r2SCAN predicts that the Si supercell with 1 B inserted, 3 Si deleted and a net charge of −2 (structure no. 908150) has an E − E_start of -1.85 eV.